First-principles data

cubic Sr2MgRuO6 [Fm-3m, no. 225]
functional: DFT-r2SCAN
energy of formation: -2.38 eV/atom

monoclinic Au8Sn2Ge [C2/m, no. 12]
functional: DFT-r2SCAN
mean Bader basin volume (Au): 21.3 Å³
mean Bader basin volume (Sn): 20.0 Å³
mean Bader basin volume (Ge): 15.6 Å³

rhombohedral YAlS3 [R-3, no. 148]
functional: DFT-r2SCAN
hole mass (in the ab plane): 1.7 m_e
hole mass (along c): 0.51 m_e

trigonal Li2MnF6 (lithium hexafluoromanganate(IV)) [P-3m1, no. 164]
functional: r2SCAN+U
hole mass (in the ab plane): 17 m_e
hole mass (along c): 3.0 m_e

tetragonal Ba2CuAmO6 [I4/m, no. 87]
functional: r2SCAN+U
sizes of spin moments (with spin-orbit coupling, Cu): 0.63 μB
sizes of spin moments (with spin-orbit coupling, Am): 3.07 μB

orthorhombic SrLa3Se4 [Cmmm, no. 65]
functional: r2SCAN+rVV10
energy of formation: -2.27 eV/atom

orthorhombic ErPdGa [Pnma, no. 62]
functional: DFT-r2SCAN
colour CIELAB (L*): 79
colour CIELAB (a*): 3
colour CIELAB (b*): 12
colour CIELAB (C*): 13

tetragonal Bi2ZnO4 [P4_2/mbc, no. 135]
functional: DFT-r2SCAN
electron density of states mass: 4.9 m_e
effective density of conduction states at 300 K: 2.7e+20 per cm³
distance to the next conduction band: 0.00 eV
hole mass: 5.0 m_e
hole density of states mass: 15 m_e
effective density of valence states at 300 K: 1.5e+21 per cm³

monoclinic K2CeYS4 [P2/m, no. 10]
functional: r2SCAN+rVV10
nearest neighbours (Y–S): 2.77 Å
nearest neighbours (Ce–S): 2.85 Å
nearest neighbours (K–S): 3.16 Å

hexagonal C6H9N3S3 [P6_3/m, no. 176]
functional: r2SCAN+rVV10
density: 1.66 g/cm³

cubic La2Tc2O7 [Fd-3m, no. 227]
functional: DFT-r2SCAN
energy of formation: -2.68 eV/atom

trigonal Ca2Mg12Ga7 [P-3, no. 147]
functional: DFT-r2SCAN
nearest neighbours (Mg–Ga): 2.76 Å
nearest neighbours (Ca–Ga): 3.20 Å

tetragonal K2RaF4 [I4_1/amd, no. 141]
functional: DFT-r2SCAN
hole mass (in the ab plane): 1.6 m_e

B2 nickel monoaluminide [Pm-3m, no. 221]
functional: DFT-r2SCAN
colour CIELAB (L*): 66
colour CIELAB (a*): 2
colour CIELAB (b*): -17
colour CIELAB (C*): 17

monoclinic Ba2CaNpO6 [P2_1/c, no. 14]
functional: r2SCAN+U
volume: 16.2 Å³/atom

orthorhombic CsGdCoO3 [Cmcm, no. 63]
functional: r2SCAN+U
volume: 18.6 Å³/atom